Computed values

tetragonal RhCu₂Mg₃ (P4/mmm) / MACE-MPA-0 (machine-learned potential) / K_0 76 GPa
orthorhombic Ti₄AuAg (Cmmm) / SevenNet-0 (machine-learned potential) / K_0 109 GPa
trigonal CdZn₂Te₃ (P31m) / PBEsol / K_0 46 GPa
tetragonal Ba₂MgO₂I₂ (I4/mmm) / PBEsol / K_0 24 GPa